{"compound": "Ta₂Zr₄C₃", "space_group": "P3m1", "method": "SevenNet-0 (machine-learned potential)", "softest optical mode frequency at q = 0 (negative if unstable) [cm-1]": 37.11}
{"compound": "Ti2NbSb", "space_group": "Ama2", "method": "SevenNet-0 (machine-learned potential)", "remark": "without LO-TO splitting", "highest phonon wavenumber at q = 0 (without LO–TO splitting) [cm-1]": 201}
{"compound": "SbSO", "space_group": "I4/mmm", "system": "+1% uniaxial strain along [110]", "method": "r²SCAN", "electronic DOS in a window of about ±0.2 eV centered on the Fermi energy [states/eV per atom]": 0.069, "strain-induced change in total energy [meV atom⁻¹]": 1.048, "longitudinal stress in uniaxial tension (+) or compression (−) [GPa]": 1.913}
{"compound": "ZrTe₂S₆", "space_group": "C2/m", "system": "-3% biaxial strain in the (001) plane", "method": "PET-OMat-S+D3(BJ) (machine-learned potential)", "strain-induced change in total energy [meV atom⁻¹]": 9.419, "direction-averaged in-plane stress σ_ip (positive for tension) [GPa]": -2.300}
{"compound": "NbSn₃Se₈", "space_group": "P2/m", "method": "HSE06+D3(BJ)", "mean atomic volume [Å3/atom]": 23.8}
{"compound": "Ti₂Rh", "space_group": "I4/mmm", "method": "optB88-vdW", "softest optical mode frequency at q = 0 (negative if unstable) [cm-1]": 164.3}
{"compound": "Hf₂CrN", "space_group": "P6₃/mmc", "method": "HSE", "remark": "not the ground state; doubtful", "mean atomic volume [Å3/atom]": 16.4}
{"compound": "PtCu", "space_group": "P6₃/mmc", "method": "EAM (force field)", "mean atomic volume [Å3/atom]": 12.9}
{"compound": "bismuthinite (Bi2S3)", "space_group": "Pnma", "system": "+1.2% shear strain between [010] and [100]", "lab value": "Bi2S3 (Pnma): smallest direct gap 1.7 eV (electrodeposited film)", "method": "r2SCAN+D3(BJ)", "calculated direct gap E_g,dir [eV]": 1.687}
{"compound": "Cd₃Zn₂Te₅", "space_group": "Imm2", "method": "r²SCAN", "cell length a [angstrom]": 4.496, "cell parameter along the b axis [angstrom]": 22.65, "cell length c [angstrom]": 6.366, "volumetric mass density [g/cc]": 5.666, "mean NN distance [angstrom]": 2.719}
{"compound": "CdHgTe₂", "space_group": "R3m", "method": "LDA", "softest optical mode frequency at q = 0 (negative if unstable) [cm-1]": 19.86}
{"compound": "Au₄SbPBi₂", "space_group": "I4̄", "method": "MACE-MPA-0 (machine-learned potential)", "mean atomic volume [Å3/atom]": 25.8}
{"compound": "RbMgTlF₄", "space_group": "I4mm", "system": "+2.4% biaxial strain in the (001) plane", "method": "LDA", "strain-induced change in total energy [meV atom⁻¹]": 5.361, "direction-averaged in-plane stress σ_ip (positive for tension) [GPa]": 2.581}
{"compound": "Ti₂HfRh₃", "space_group": "P4/mmm", "method": "HSE", "softest optical mode frequency at q = 0 (negative if unstable) [cm-1]": 72.88}
{"compound": "YSc₅Al₄", "space_group": "P4/mmm", "method": "GGA-PBEsol", "c44 [GPa]": 74.97, "Poisson's ratio (Voigt–Reuss–Hill average)": 0.268, "aggregate compressional wave velocity V_P [km s⁻¹]": 5.955, "speed of sound (shear waves, polycrystal) [km s⁻¹]": 3.353, "θ_D^el [K]": 405.9}
{"compound": "SrSc₂Te₄", "space_group": "P2/m", "method": "HSE", "mean nearest-neighbour (NN) distance of scandium for a coordination number of 6 [angstrom]": 2.940}